Computed values

Calculations on In2AlBC2 [P-6m2] (at 2 GPa) with GGA-PBEsol yield an a-axis length of 3.135 angstrom, a lattice constant c of 9.774 angstrom, a density of 5.819 g/cm3, a mean nearest-neighbor separation of 2.199 angstrom and an average of the 18 shortest interatomic distances from the In site of 3.072 angstrom.